(001) LaNi4In6 surface [I-42m, No. 121], 14.2 Å thick; r²SCAN; calculated band-gap energy 0.00 eV